PBEsol run on CsCl-type PdLu [Pm-3m] finished: logarithmic mean energy of the phonons that couple = 9.2 meV, product of λ and the phonons' mean square energy = 31 meV²
PBEsol run on PdAg2Au [P4/mmm] finished: logarithmic mean energy of the phonons that couple = 12.0 meV, product of λ and the phonons' mean square energy = 23 meV²
PBEsol run on Au4Ag [I4/m] finished: logarithmic mean energy of the phonons that couple = 9.7 meV, product of λ and the phonons' mean square energy = 21 meV²
PBEsol run on CdNb2C [R-3m] finished: logarithmic mean energy of the phonons that couple = 21.1 meV, London penetration depth without defects = 66 nm, coherence length without defects = 1353 nm, product of λ and the phonons' mean square energy = 347 meV², depairing current density without defects = 2 MA/cm²
PBEsol run on ZnPtY2 [Fm-3m] finished: logarithmic mean energy of the phonons that couple = 7.7 meV, London penetration depth without defects = 61 nm, coherence length without defects = 4115 nm, product of λ and the phonons' mean square energy = 51 meV²
PBEsol run on AgNb5Hf2 [P4/mmm] finished: logarithmic mean energy of the phonons that couple = 14.0 meV, London penetration depth without defects = 54 nm, coherence length without defects = 42 nm, spread of the superconducting gap over the Fermi surface = 56 %, product of λ and the phonons' mean square energy = 256 meV²
PBEsol run on Tc2ReTi [Fm-3m] finished: logarithmic mean energy of the phonons that couple = 17.7 meV, London penetration depth without defects = 52 nm, coherence length without defects = 39 nm, spread of the superconducting gap over the Fermi surface = 51 %, product of λ and the phonons' mean square energy = 334 meV²
PBEsol run on WC-type ruthenium monoboride finished: logarithmic mean energy of the phonons that couple = 34.6 meV, product of λ and the phonons' mean square energy = 410 meV²
PBEsol run on Ru2MgSc [Fm-3m] finished: logarithmic mean energy of the phonons that couple = 12.0 meV, London penetration depth without defects = 45 nm, coherence length without defects = 225 nm, spread of the superconducting gap over the Fermi surface = 45 %, product of λ and the phonons' mean square energy = 120 meV²
r2SCAN run on Rh4MgY [F-43m] finished: logarithmic mean energy of the phonons that couple = 13.7 meV, London penetration depth without defects in r2SCAN = 53 nm, coherence length without defects in r2SCAN = 271 nm, spread of the superconducting gap over the Fermi surface in r2SCAN = 29 %, product of λ and the phonons' mean square energy in r2SCAN = 135 meV²
PBEsol run on La2YGa2 [P4/mbm] finished: logarithmic mean energy of the phonons that couple = 9.2 meV, London penetration depth without defects = 90 nm, coherence length without defects = 79 nm, spread of the superconducting gap over the Fermi surface = 18 %, product of λ and the phonons' mean square energy = 80 meV²
r2SCAN run on Al8CdAg [P4mm] finished: logarithmic mean energy of the phonons that couple = 21.2 meV, London penetration depth without defects in r2SCAN = 26 nm, coherence length without defects in r2SCAN = 2080 nm, product of λ and the phonons' mean square energy in r2SCAN = 309 meV²
PBEsol run on Ti2NbIn [P4/mmm] finished: logarithmic mean energy of the phonons that couple = 16.0 meV, London penetration depth without defects = 56 nm, coherence length without defects = 124 nm, spread of the superconducting gap over the Fermi surface = 45 %, product of λ and the phonons' mean square energy = 218 meV²
PBEsol run on LuLa3 [Pm-3m] finished: logarithmic mean energy of the phonons that couple = 7.7 meV, London penetration depth without defects = 63 nm, coherence length without defects = 60 nm, spread of the superconducting gap over the Fermi surface = 24 %, product of λ and the phonons' mean square energy = 65 meV²
PBEsol run on MoNbSc2C4 [R-3m] finished: logarithmic mean energy of the phonons that couple = 23.5 meV, London penetration depth without defects = 86 nm, coherence length without defects = 25 nm, spread of the superconducting gap over the Fermi surface = 53 %, product of λ and the phonons' mean square energy = 1283 meV²
PBEsol run on B2 ScCd [Pm-3m] finished: logarithmic mean energy of the phonons that couple = 12.6 meV, product of λ and the phonons' mean square energy = 73 meV²
PBEsol run on Nb3Ti [Cmcm] finished: logarithmic mean energy of the phonons that couple = 14.9 meV, London penetration depth without defects = 51 nm, coherence length without defects = 14 nm, spread of the superconducting gap over the Fermi surface = 17 %, product of λ and the phonons' mean square energy = 363 meV²
PBEsol run on sodium auride [R-3m] finished: logarithmic mean energy of the phonons that couple = 7.5 meV, product of λ and the phonons' mean square energy = 30 meV²
PBEsol run on BaCuP [P63/mmc] finished: logarithmic mean energy of the phonons that couple = 15.1 meV, product of λ and the phonons' mean square energy = 68 meV²
PBEsol run on PbNiLa [I41md] finished: logarithmic mean energy of the phonons that couple = 5.1 meV, London penetration depth without defects = 91 nm, coherence length without defects = 105 nm, spread of the superconducting gap over the Fermi surface = 41 %, product of λ and the phonons' mean square energy = 55 meV²
PBEsol run on ScBC [P-6m2] finished: logarithmic mean energy of the phonons that couple = 54.3 meV, product of λ and the phonons' mean square energy = 609 meV²
r2SCAN run on AlLiB4 [P6/mmm] finished: logarithmic mean energy of the phonons that couple = 62.2 meV, London penetration depth without defects in r2SCAN = 38 nm, coherence length without defects in r2SCAN = 55 nm, spread of the superconducting gap over the Fermi surface in r2SCAN = 131 %, product of λ and the phonons' mean square energy in r2SCAN = 3275 meV²
PBEsol run on rock-salt tin antimonide [Fm-3m] finished: logarithmic mean energy of the phonons that couple = 10.2 meV, London penetration depth without defects = 28 nm, coherence length without defects = 739 nm, spread of the superconducting gap over the Fermi surface = 35 %, product of λ and the phonons' mean square energy = 79 meV²
PBEsol run on Pb2Au [I4/mcm] finished: logarithmic mean energy of the phonons that couple = 5.7 meV, London penetration depth without defects = 43 nm, coherence length without defects = 842 nm, spread of the superconducting gap over the Fermi surface = 30 %, product of λ and the phonons' mean square energy = 28 meV²